At the r2SCAN meta-GGA level, an O atom (neighbours Ga at 1.83 Å (which has 4 O), Ga at 1.92 Å (4 O), In at 2.06 Å (5 O); 1.38 Å from the defect) at an O vacancy (charge +2; the missing O was bonded to 1 In, 2 Ga and 1 Zn; nearest metals Ga at 2.1 Å, Ga at 2.2 Å, In at 2.5 Å, Zn at 2.8 Å and Ga at 3.7 Å) in InGaZnO4 (amorphous, low density, 5.53 g/cm³) (remark: not checked against measurements; a learned potential made the glass; without the cell's charged background, about 0.2 eV higher per unit of positive charge; with the core hole its sign may differ) shows an O 1s binding energy shift in the initial-state approximation, relative to the O mean in the pristine film of 0.67 eV and an initial-state O 1s core-level binding energy shift relative to the same atom in the defect-free structure of 0.96 eV.

According to r2SCAN meta-GGA, an O atom (bonded to 2 In and 1 Ga; 2.78 Å from the defect) at an O vacancy holding one H (charge +1; as H on metal; the missing O was bonded to 1 In, 2 Ga and 1 Zn; nearest metals Ga at 1.8 Å, In at 2.0 Å, Ga at 2.5 Å, Zn at 2.6 Å and Ga at 3.7 Å) in amorphous In-Ga-Zn-O (In:Ga:Zn = 1:2:1) (remark: not checked against measurements; a learned potential made the glass; without the cell's charged background, about 0.2 eV higher per unit of positive charge; with the core hole its sign may differ) has an O 1s binding energy shift in the initial-state approximation, relative to the O mean in the pristine film of -0.30 eV and an initial-state O 1s core-level binding energy shift relative to the same atom in the defect-free structure of 0.03 eV.